Within r2SCAN+rVV10, Ti2ZrSe2Te4 (P3m1) (+0.8% isotropic strain within the (0001) plane) is found to have a perpendicular strain ε_⊥ along the (0001) normal of -0.513 %.

Within PBEsol, AgInTe2 (P3m1) (-1.6% isotropic strain within the (0001) plane) is found to have a perpendicular strain ε_⊥ along the (0001) normal of 1.349 %.

Within PBEsol, PuCo3 (R-3m) (+1.5% isotropic strain within the (0001) plane) (remark: doubtful) is found to have a perpendicular strain ε_⊥ along the (0001) normal of -1.220 %.

Mg4S2SeTe (P3m1) (-2% isotropic strain within the (0001) plane) was studied in PBEsol, where its perpendicular strain ε_⊥ along the (0001) normal equals 2.087 %.

Na2Hg2CaBi2 (R-3m) (+1% isotropic strain within the (0001) plane) was studied in r2SCAN, where its perpendicular strain ε_⊥ along the (0001) normal equals -0.694 %.

Within PBEsol, Ru3Ir (P3m1) (-3.6% isotropic strain within the (0001) plane) is found to have a perpendicular strain ε_⊥ along the (0001) normal of 2.021 %.

CsInBiH (P3m1) (+2% isotropic strain within the (0001) plane) was studied in HSE06, where its perpendicular strain ε_⊥ along the (0001) normal equals -1.681 %.

Within r2SCAN, NiSbSn (R-3m) (-0.5% isotropic strain within the (0001) plane) is found to have a perpendicular strain ε_⊥ along the (0001) normal of 0.950 %.